Computed values

zinc-blende CdS (space group F-43m), at 2 GPa by PBEsol => reciprocal of the direction-averaged inverse hole effective mass 0.270 m0 [expt.: CdS (phase not stated) at ambient pressure: hole mass 0.8 m_e (weighted average)]
GeSi2 (space group P3m1), +2% uniaxial strain along [0001], other dimensions held by GFN1-xTB (tight binding) => reciprocal of the direction-averaged inverse hole effective mass 0.246 m0, elastic strain energy 4.066 meV atom⁻¹, axial stress under uniaxial loading (tensile positive) 2.811 GPa
K3Cd2Cl7 (space group I4/mmm), -2.25% biaxial strain in the (100) plane, other dimensions held by PBE (remark: doubtful) => reciprocal of the direction-averaged inverse hole effective mass 1.753 m0
Pb7Se6Te (space group C2/m) by PBEsol (remark: doubtful: the gap is so narrow that the bands may be inverted) => reciprocal of the direction-averaged inverse hole effective mass 0.097 m0